Within r²SCAN, an added oxygen atom in amorphous Ti35Si22N43 (average over structural realizations) (remark: not checked against measurements; a most stable site has a host atom moved to another place, and a lower one may have been missed; a site's energy may be too low, if the glass itself settled; a cell of the glass isn't fully settled; a learned potential made the glass) is found to have a zero-point correction to the solution energy at the most stable site (from triplet O2 gas) of 0.04 eV.